{"compound": "Sr2SbH", "space_group": "P4/nmm", "method": "DFT-r2SCAN", "V/N [A^3/atom]": 27}